DFT results

Task: estimate the r2SCAN+rVV10 result for TiPtSe2Te2 (space group Pm) (remark: doubtful).
Answer: density of states within about 0.2 eV of the Fermi energy 0.130 states/eV per atom

Q: What does GGA-PBE give for Co2SSb2O (space group Pm) (-0.75% biaxial strain parallel to (010)) (remark: doubtful)?
A: The density of states within about 0.2 eV of the Fermi energy is 0.221 states/eV per atom.